First-principles data

ADP (force field) run on ZrNb5 [P2/m, #10], +0.75% uniaxial strain parallel to [010] finished: elastic strain energy = 0.334 meV/atom, longitudinal stress in uniaxial tension (+) or compression (−) = 0.790 GPa
DFT-PBEsol run on Co2CuPtAl4 [P1, #1], +1.6% axial strain along [001] at fixed cross-section finished: DOS near E_F (about ±0.2 eV) = 0.690 states/eV per atom, elastic strain energy = 2.587 meV/atom, longitudinal stress in uniaxial tension (+) or compression (−) = 4.055 GPa
DFT (LDA) run on Sc3In2N5 [Immm, #71] finished: volume per atom = 11.4 Å³/atom
DFT-PBE run on Ge3Cr2As4 [P6_3/mmc, #194] finished: volume per atom = 18.9 Å³/atom